Simulation summary

With r2SCAN, we obtain for a Zn atom (bonded to 3 O; to 4 O without the defect; 2.19 Å from the defect) at an O vacancy holding one H (charge -1; as H on metal; the missing O was bonded to 5 Zn; nearest metals Zn at 1.8 Å, Zn at 1.9 Å, Zn at 2.1 Å, Zn at 2.2 Å and Zn at 2.3 Å) in amorphous oxide of In and Zn in the atomic ratio 1:2 (remark: such values missed their lab check; a learned potential made the glass; it may ionize in a larger cell; metals trap two of the electrons, and in HSE06 such forms are almost never as stable as charge +1) an electric quadrupole interaction constant C_Q(⁶⁷Zn) of 40.1 MHz and an electric field gradient asymmetry parameter of 0.35.